## orthorhombic RbZnAuTe₂ (Cmme), biaxial ε∥ = +1.2%, (010) plane
r2SCAN meta-GGA results
strain energy: 0.850 meV per atom
mean in-plane stress σ∥ (positive = tensile): 0.374 GPa

## tetragonal Fe₂CoNi (P4/mmm), -4.5% biaxial (110) strain at constant perpendicular cell length
EAM (force field) results
remark: doubtful: it relaxed to a cell whose proportions differ from the given one's by over 8%
strain energy: 62.69 meV per atom
mean in-plane stress σ∥ (positive = tensile): -22.10 GPa